Computed values

Within HSE06, zinc blende CdS (+4.5% shear strain between [110] and [001]) is found to have a calculated minimum direct band gap of 2.026 eV. When unstrained CdS (sphalerite, F-43m) is measured, the band gap is 2.42 eV (298 K).
rhombohedral YAgOS [No. 166] (on the lattice of YAgOSe) was studied in HSE06 (remark: without LO-TO splitting), where its highest Γ-point phonon frequency equals 489 1/cm.
monoclinic Ag2HgGeS3Te [No. 8] (+3% biaxial strain in the (001) plane) was studied in SevenNet-0 (machine-learned potential), where its cell volume per atom equals 26 A^3/atom.
rhombohedral Sr2AuO2Br [No. 166] was studied in BEEF-vdW, where its Voigt–Reuss–Hill shear modulus equals 16.98 GPa, its VRH-averaged elastic modulus E equals 45.14 GPa, its c11 equals 73.24 GPa, its c12 equals 36.15 GPa and its c13 equals 25.72 GPa.